DFT results

monoclinic HfSe3TaTe (Pm), neutral tellurium-on-selenium antisite (TeSe) (site 4 of 6), 24-atom cell; r2SCAN+D3(BJ); density of states within about 0.4 eV of the Fermi level 0.401 states/eV per atom
trigonal ordered Sn0.125Ge0.75Si0.125 (P3m1), gallium substituting for silicon (GaSi), 1 in 4; revPBE (remark: doubtful); density of states within about 0.4 eV of the Fermi level 0.099 states/eV per atom
CSnTi2 MAX phase (P63/mmc), tantalum substituting for titanium (TaTi), 25% Ta; PBEsol; density of states within about 0.4 eV of the Fermi level 0.493 states/eV per atom
hexagonal CMoN2Nb2 (P-6m2), ruthenium substituting for molybdenum (RuMo), 1 in 4; r2SCAN; density of states within about 0.4 eV of the Fermi level 0.367 states/eV per atom
hexagonal AlCNbTi (P-6m2), neutral missing carbon atom (VC), 32-atom cell; r2SCAN; density of states within about 0.4 eV of the Fermi level 0.439 states/eV per atom
HfNb2CN2 (P-3m1); r2SCAN; density of states within about 0.4 eV of the Fermi level 0.350 states/eV per atom
orthorhombic GeSi3TaTi3 (Pmm2), zirconium substituting for titanium (ZrTi) (site 2 of 3), under -1.2% of biaxial strain in the (001) plane (on the ordered crystal's own axes), 16.7% Zr; PBE; density of states within about 0.4 eV of the Fermi level 0.560 states/eV per atom
tetragonal ordered NiZnSb0.5As0.5 (P4mm), silicon substituting for arsenic (SiAs), 1 in 4; r2SCAN; density of states within about 0.4 eV of the Fermi level 0.378 states/eV per atom
orthorhombic ordered Hf0.5Ti0.5Si2 (Amm2), gallium substituting for silicon (GaSi) (site 3 of 4), 5% Ga; PBE; density of states within about 0.4 eV of the Fermi level 0.261 states/eV per atom
orthorhombic CaSi2Zn2 (Imm2), neutral missing silicon atom (VSi) (4-fold site), 25-atom cell; LDA; density of states within about 0.4 eV of the Fermi level 0.274 states/eV per atom
trigonal AsGaInN (P3m1), neutral missing nitrogen atom (VN), 36-atom cell; PBEsol; density of states within about 0.4 eV of the Fermi level 0.245 states/eV per atom
monoclinic ordered TaWGe1.5Si2.5 (Pm), neutral missing tantalum atom (VTa) (next to 3 Ge and 7 Si), 24-atom cell; AM05; density of states within about 0.4 eV of the Fermi level 0.319 states/eV per atom
WMoGeSi3 (P4mm); PBE+rVV10L; density of states within about 0.4 eV of the Fermi level 0.154 states/eV per atom
orthorhombic Al8TaTi3 (Imm2); rev-vdW-DF2; density of states within about 0.4 eV of the Fermi level 0.458 states/eV per atom
orthorhombic Mo3NbSe8 (Imm2); GFN1-xTB (tight binding) (remark: doubtful: the average over energy may be far from the value at the Fermi level itself, and can even change the other way); density of states within about 0.4 eV of the Fermi level 0.319 states/eV per atom
body-centered cubic tantalum metal, hafnium on a lattice site (HfTa), 6.25% Hf; optB88-vdW; density of states within about 0.4 eV of the Fermi level 1.354 states/eV per atom